Fe in an interstitial position (Fe_i) in α-GaN (charge +1, spin 3/2, about C3v symmetry, nucleus: Ga with 4 N at 1.92 to 2.01 Å and 1 Fe at 2.53 Å, 2.53 Å from the atom with the most spin, mean of 3 alike) was studied in HSE06 hybrid DFT (remark: the isotropic part lacks core polarization), where its principal value of A(⁶⁹Ga) closest to zero equals -1.99 MHz, its ⁶⁹Ga principal hyperfine coupling constant (second largest in magnitude) equals -2.65 MHz and its largest-magnitude principal value of the ⁶⁹Ga hyperfine tensor equals -4.18 MHz.